Calculated properties

Al3P2As (P3m1) by DFT (PBE) -> formation energy -0.58 eV/atom
YScN2 (P3m1) by DFT (LDA) -> formation energy -1.99 eV/atom
ordered Cd0.25Zn0.75O (Cm) by DFT (LDA) -> formation energy -1.55 eV/atom
ordered Ge0.75Si0.25 (P-4m2) by vdW-DF-cx -> formation energy 0.02 eV/atom
ordered In0.5Al0.5Sb (P-4m2) by DFT (PBEsol) -> formation energy -0.09 eV/atom
Li4Zn4PN3 (P-43m) by WC -> formation energy -0.41 eV/atom
KAlSi (F-43m) by PET-OMat-S (machine-learned potential) -> formation energy 0.39 eV/atom
AuPdIn (F-43m) by DFT (PBE) -> formation energy -0.08 eV/atom
CaZn2Sb2 (P-3m1) by DFT (PBEsol) -> formation energy -0.43 eV/atom
Nb2CS MAX phase by DFT (LDA) (remark: doubtful: it includes the strain energy of another functional's geometry) -> formation energy -0.99 eV/atom
In2AlPSb2 (I-4m2) by DFT (PBEsol) -> formation energy -0.10 eV/atom
Y3AgIr2 (P-3m1) by revTPSS (remark: doubtful: it includes the strain energy of another functional's geometry) -> formation energy -0.62 eV/atom
LaIr2Si2 (I4/mmm) by DFT (PBE) -> formation energy -1.02 eV/atom
ordered Sc0.5Al0.5N (P3m1) by PET-MAD-S 1.6 (machine-learned potential) -> formation energy -1.69 eV/atom
TiTaNbAl5 (P4/mmm) by DFT (LDA) (remark: doubtful: it includes the strain energy of another functional's geometry) -> formation energy -0.34 eV/atom
TaTiC2 (P-6m2) by PET-OMat-S (machine-learned potential) -> formation energy -0.60 eV/atom
LaAl (Cmcm) by DFT (PBEsol) -> formation energy -0.31 eV/atom
SrCaFe4As4 (Cmmm) by DFT (PBEsol) -> formation energy -0.59 eV/atom
TaTiMo (P3m1) by PET-OMat-S (machine-learned potential) -> formation energy -0.09 eV/atom
ordered K0.75Li1.25S (P-43m) by DFT (PBEsol) -> formation energy -1.03 eV/atom
HfZr3Al2C2 (P3m1) by DFT (PBE) -> formation energy -0.73 eV/atom
YAg2B2C (I4/mmm) by PET-OMat-S (machine-learned potential) -> formation energy -0.06 eV/atom
HfSiC2 (P3m1) by DFT (PBEsol) -> formation energy -0.07 eV/atom
Ca3GeP (Pm-3m) by DFT (PBEsol) -> formation energy -0.59 eV/atom
Cd2HgS3 (I-4m2) by DFT (LDA) (remark: doubtful: it includes the strain energy of another functional's geometry) -> formation energy -0.55 eV/atom
ZrWSi (P3m1) by DFT (PBEsol) -> formation energy 0.02 eV/atom
CaZn2O3 (I4/mmm) by DFT (PBE) (remark: doubtful: it includes the strain energy of another functional's geometry) -> formation energy -1.80 eV/atom
Mg2SiS4 (Fd-3m) by DFT (PBEsol) -> formation energy -1.05 eV/atom
ordered Na0.25Li0.75Cl (Pm-3m) by PBE+D4 -> formation energy -1.94 eV/atom
Hf2ZrNbN4 (I-4m2) by WC -> formation energy -1.99 eV/atom
TaHfC2 (R-3m) by PET-OMAD-S (machine-learned potential) -> formation energy -0.91 eV/atom
ordered Hf0.75Zr0.25N (Pm-3m) by PET-OMat-S (machine-learned potential) -> formation energy -1.81 eV/atom